formula, symmetry, functional, result
Tl₂VBr₆, "C2/m, #12", r2SCAN+U+rVV10, b-axis hole effective mass 2.6 m0; hole effective mass mh* at 12° to the [101] axis 5.5 m0; hole effective mass mh* at 12° to the [101̄] axis 8.7 m0
Y₂Ir₂Al, "Immm, #71", r2SCAN, unscreened plasma energy of the conduction electrons 3.54 eV; minimum unscreened plasma energy over polarizations 2.43 eV; lowest plasmon energy 13.25 eV; solar energy absorption of an opaque layer 46 %; fraction of daylight transmitted by a 10-nm-thick film 37 %; hyperbolic spectral bandwidth Δ(ħω) 0.00 eV